{"compound": "CrAsS", "space_group": "Pmn21", "method": "r2SCAN+rVV10", "hole effective mass in the heaviest direction [m_e]": 1.50, "splitting between the top two valence bands at the VBM [eV]": 1.08, "closest approach in energy of the next band to the lowest conduction band in the vicinity of the CBM [eV]": 0.00, "minimum energy spacing between the highest and second-highest valence bands near the band edge [eV]": 0.35}